Computed values

GGA-PBE gives monoclinic YScAlN₃ (C2/m, no. 12) (+1.2% uniaxial strain parallel to [001]) a longest Y–X distance (X = first-shell neighbor) of 2.422 Å and a mean lateral strain ε_lat of -0.405 %.

GGA-PBEsol gives monoclinic Y₂Sc₃N₅ (C2/m, no. 12) (-1.5% biaxial strain parallel to (001)) a longest Y–X distance (X = first-shell neighbor) of 2.401 Å and a lattice strain perpendicular to the (001) planes of 0.799 %.

GGA-PBE predicts that orthorhombic YHf₂Ta (Pmm2, no. 25) (-0.8% biaxial strain parallel to (001)) has a longest Y–X distance (X = first-shell neighbor) of 3.310 Å and a lattice strain perpendicular to the (001) planes of 0.715 %.

GGA-PBE gives orthorhombic YFeCu (Imma, no. 74) (+1% biaxial strain parallel to (001)) a longest Y–X distance (X = first-shell neighbor) of 3.210 Å and a lattice strain perpendicular to the (001) planes of -1.050 %.

GGA-PBEsol gives Y2GeO5 (C2/c) (+1.2% biaxial strain in the (100) plane) a longest Y–X distance (X = first-shell neighbor) of 2.703 Å and a lattice strain perpendicular to the (100) planes of -0.773 %.

GGA-PBEsol gives Y2TaNbO8 (C2) (-2% biaxial strain in the (001) plane) a longest Y–X distance (X = first-shell neighbor) of 2.399 Å and a lattice strain perpendicular to the (001) planes of 1.836 %.

GGA-PBEsol predicts that M'-yttrium tantalate (-1.2% biaxial strain parallel to (001)) has a longest Y–X distance (X = first-shell neighbor) of 2.443 Å and a lattice strain perpendicular to the (001) planes of 0.829 %.

GGA-PBEsol predicts that La2YTaO7 (Cmmm) (at 5 GPa) has a longest Y–X distance (X = first-shell neighbor) of 2.547 Å and a (V − V0)/V0 of -3.348 %.

r²SCAN gives YSc5N6 (Pmmm) (+1.6% biaxial strain in the (001) plane) a longest Y–X distance (X = first-shell neighbor) of 2.375 Å and a lattice strain perpendicular to the (001) planes of -0.682 %.

GGA-PBEsol gives YScIn2N4 (P2/m) (+0.5% uniaxial strain along [100]) a longest Y–X distance (X = first-shell neighbor) of 2.348 Å and a mean lateral strain ε_lat of -0.130 %.

GGA-PBEsol predicts that monoclinic YInN₂ (Cm, no. 8) (+3.6% biaxial strain parallel to (010)) has a longest Y–X distance (X = first-shell neighbor) of 2.540 Å and a lattice strain perpendicular to the (010) planes of -1.897 %.

GGA-PBEsol gives orthorhombic YScTa₂Ga₄As₄ (C222, no. 21) (-1% uniaxial strain parallel to [100]) a longest Y–X distance (X = first-shell neighbor) of 3.403 Å and a mean lateral strain ε_lat of 0.140 %.

r²SCAN predicts that Y2HfTiO7 (Cm) (at 5 GPa) has a longest Y–X distance (X = first-shell neighbor) of 2.554 Å and a (V − V0)/V0 of -3.465 %.

r²SCAN gives orthorhombic YSc₂Ga₂N₅ (Imm2, no. 44) (+1.6% uniaxial strain parallel to [001]) a longest Y–X distance (X = first-shell neighbor) of 2.447 Å and a mean lateral strain ε_lat of -0.345 %.

GGA-PBEsol gives monoclinic YScSi₂O₇ (C2, no. 5) (+1% biaxial strain parallel to (010)) a longest Y–X distance (X = first-shell neighbor) of 2.403 Å and a lattice strain perpendicular to the (010) planes of -1.022 %.

r²SCAN gives perovskite yttrium chromite (remark: not the ground state) a longest Y–X distance (X = first-shell neighbor) of 2.656 Å.

GGA-PBE gives orthorhombic LuGaYN₃ (Imm2, no. 44) (at 12 GPa) a longest Y–X distance (X = first-shell neighbor) of 2.375 Å and a (V − V0)/V0 of -6.093 %.

GGA-PBE gives monoclinic YMn₂O₄ (C2/c, no. 15) (-1% biaxial strain parallel to (001)) (remark: not the ground state) a longest Y–X distance (X = first-shell neighbor) of 2.286 Å and a lattice strain perpendicular to the (001) planes of 1.161 %.

rev-vdW-DF2 gives Y2Se3 (Pnma) (+2% biaxial strain in the (001) plane) a longest Y–X distance (X = first-shell neighbor) of 3.025 Å and a lattice strain perpendicular to the (001) planes of -1.987 %.

GGA-PBEsol predicts that YAl2N3 (Cmc21) has a longest Y–X distance (X = first-shell neighbor) of 2.394 Å.

GGA-PBEsol predicts that orthorhombic YScGaN₃ (Imm2, no. 44) (+1.5% biaxial strain parallel to (001)) has a longest Y–X distance (X = first-shell neighbor) of 2.375 Å and a lattice strain perpendicular to the (001) planes of -0.786 %.

GGA-PBEsol predicts that monoclinic YInGa₄Al₂N₈ (Pm, no. 6) (-1.2% uniaxial strain parallel to [100]) has a longest Y–X distance (X = first-shell neighbor) of 2.225 Å and a mean lateral strain ε_lat of 0.356 %.

GGA-PBE gives thortveitite-type yttrium disilicate (-0.8% biaxial strain parallel to (100)) a longest Y–X distance (X = first-shell neighbor) of 2.325 Å and a lattice strain perpendicular to the (100) planes of 0.663 %.

GGA-PBE gives YPd3N2I2 (Cc) (-1.5% biaxial strain in the (001) plane) a longest Y–X distance (X = first-shell neighbor) of 2.316 Å and a lattice strain perpendicular to the (001) planes of 0.978 %.

GGA-PBEsol predicts that orthorhombic YSc₂InN₄ (Pmm2, no. 25) (-1% biaxial strain parallel to (001)) has a longest Y–X distance (X = first-shell neighbor) of 2.381 Å and a lattice strain perpendicular to the (001) planes of 0.589 %.

LDA predicts that triclinic Y₂Ga₂AlInN₆ (P1, no. 1) (-1.5% uniaxial strain parallel to [001]) has a longest Y–X distance (X = first-shell neighbor) of 2.315 Å and a mean lateral strain ε_lat of 0.576 %.

r²SCAN predicts that monoclinic YSc₄InN₆ (C2/m, no. 12) (+1.6% biaxial strain parallel to (001)) has a longest Y–X distance (X = first-shell neighbor) of 2.398 Å and a lattice strain perpendicular to the (001) planes of -0.737 %.

r²SCAN predicts that orthorhombic Y₂NBr₃ (Ibam, no. 72) has a longest Y–X distance (X = first-shell neighbor) of 2.257 Å.

GGA-PBEsol predicts that monoclinic Y₃AlO₆ (Cm, no. 8) (-2.4% biaxial strain parallel to (001)) has a longest Y–X distance (X = first-shell neighbor) of 2.438 Å and a lattice strain perpendicular to the (001) planes of 1.239 %.

GGA-PBE gives Y2Fe5Ni5 (Amm2) (+3% biaxial strain in the (001) plane) a longest Y–X distance (X = first-shell neighbor) of 3.249 Å and a lattice strain perpendicular to the (001) planes of -2.674 %.

r²SCAN gives orthorhombic KYSn₂O₆ (Amm2, no. 38) (at 5 GPa) a longest Y–X distance (X = first-shell neighbor) of 2.428 Å and a (V − V0)/V0 of -3.120 %.

GGA-PBEsol gives monoclinic YScTa₂O₈ (P2, no. 3) (+0.8% uniaxial strain parallel to [010]) a longest Y–X distance (X = first-shell neighbor) of 2.326 Å and a mean lateral strain ε_lat of -0.173 %.